Calculated properties

Crystal; Symmetry; Method; Result; measured
MgCrP2O7; P2; r2SCAN+U; "ρ_calc 2.82 g cm⁻³; decomposition energy (negative if stable) 131 meV atom⁻¹"; -
cubic He2MnMoF6; Fm-3m, No. 225; r2SCAN; "ρ_calc 3.39 g cm⁻³; atomisation energy per atom 3.63 eV/atom"; -
trigonal Zr2CO2; P-3m1, No. 164; r2SCAN+rVV10; E_f -2.56 eV/atom; -
tetragonal InCsTe2; I4/mcm, No. 140; PBE; "ρ_calc 4.98 g cm⁻³; atomisation energy per atom 2.70 eV/atom"; -
orthorhombic LiBF4; F222, No. 22; r2SCAN; calculated E_gap 9.11 eV; -
trigonal TcMoW3N3; P3m1, No. 156; r2SCAN; calculated E_gap 0.00 eV; -
hexagonal CuLuSi; P-6m2, No. 187; r2SCAN; "ρ_calc 8.45 g cm⁻³; decomposition energy (negative if stable) 18 meV atom⁻¹; atomisation energy per atom 4.97 eV/atom; N(EF) 0.36 per eV per atom"; -
monoclinic VNaSi2O6; C2/c, No. 15; r2SCAN+rVV10; "max. atomic moment 1.49 μ_B; magnetisation μ0M 0.00 T; E(lowest non-FM order) − E(FM) -14 meV per magnetic atom"; -
Mn6B2H; I4/mcm; r2SCAN; V/N 10.3 Å³/atom; -
EuOI; P4/nmm; r2SCAN+rVV10; bulk modulus 33 GPa; -
tetragonal FeLiO2; I-42d, No. 122; r2SCAN+U; "ρ_calc 3.58 g cm⁻³; decomposition energy (negative if stable) 23 meV atom⁻¹"; FeLiO2 (cubic, Fm-3m): density 4.368 g/cm³ (single crystal)
L12 Al3Lu; Pm-3m, No. 221; r2SCAN; "ρ_calc 5.91 g cm⁻³; decomposition energy (negative if stable) -42 meV atom⁻¹; atomisation energy per atom 4.23 eV/atom; N(EF) 0.28 per eV per atom"; -
orthorhombic MgSrSi; Pnma, No. 62; LAK; total magnetic moment per atom 0.00 μB per atom; -
rhombohedral InI3; R-3, No. 148; r2SCAN+rVV10; V/N 39.0 Å³/atom; -
TiTc2Ge; Fm-3m; r2SCAN; "ρ_calc 9.20 g cm⁻³; atomisation energy per atom 5.68 eV/atom; N(EF) 0.91 per eV per atom"; -
Sc5NiTl2Sn; Cmcm; r2SCAN; E_f -0.50 eV/atom; -